{"compound": "TaNb3Ru4", "space_group": "Cmmm", "system": "(010) surface, 12.0 Å film", "method": "PET-MAD-S 1.6 (machine-learned potential)", "surface formation energy [J/m²]": 2.99}
{"compound": "Ca2PbO4", "space_group": "Pbam", "system": "(010) surface, 14.6 Å film", "method": "MS2", "remark": "doubtful: it includes the strain energy of another functional's geometry", "surface formation energy [J/m²]": 1.15}
{"compound": "(0001)-oriented hcp Lu surface", "system": "5.5 Å thick layer", "method": "DFT-r2SCAN", "remark": "doubtful: it includes the strain energy of another functional's geometry", "surface formation energy [J/m²]": 1.20}
{"compound": "(010)-oriented HfSe₄Ti surface", "space_group": "Pc, no. 7", "system": "6.5 Å thick layer", "method": "MACE-MPA-0 (machine-learned potential)", "remark": "doubtful", "surface formation energy [J/m²]": 0.05}
{"compound": "(001)-oriented C54 Ge₂Ti surface", "space_group": "Fddd, no. 70", "system": "6.5 Å thick layer", "method": "DFT-r2SCAN", "surface formation energy [J/m²]": 1.69}
{"compound": "(112̄0)-oriented B₂NP surface", "space_group": "R3m, no. 160", "system": "10.2 Å thick layer", "method": "PET-MAD-S 1.6 (machine-learned potential)", "surface formation energy [J/m²]": 0.49}
{"compound": "(112̄0)-oriented CIn₂S surface", "space_group": "R3m, no. 160", "system": "3.8 Å thick layer", "method": "DFT-PBE", "remark": "doubtful: it includes the strain energy of another functional's geometry", "surface formation energy [J/m²]": 0.63}
{"compound": "(101̄0)-oriented AgNiSn₂ surface", "space_group": "P3̄m1, no. 164", "system": "3.6 Å thick layer", "method": "DFT (LDA)", "surface formation energy [J/m²]": 1.19}
{"compound": "(110)-oriented zinc-blende InP surface", "space_group": "F4̄3m, no. 216", "system": "18.7 Å thick layer", "method": "PET-OMAD-S (machine-learned potential)", "surface formation energy [J/m²]": 0.69, "experiment": "surface energy 0.86 J/m² ((110) face, fracture surface energy)"}
{"compound": "(112̄0)-oriented MoN₂V surface", "space_group": "P6̄m2, no. 187", "system": "6.9 Å thick layer", "method": "DFT-PBEsol", "surface formation energy [J/m²]": 2.76}
{"compound": "(100)-oriented As₂BaCoFe surface", "space_group": "I4̄m2, no. 119", "system": "7.8 Å thick layer", "method": "MACE-MPA-0 (machine-learned potential)", "surface formation energy [J/m²]": 0.91}
{"compound": "AgCrSe2", "space_group": "R3m", "system": "(11-20) surface, 3.8 Å film", "method": "SevenNet-l3i5 (machine-learned potential)", "surface formation energy [J/m²]": 0.34}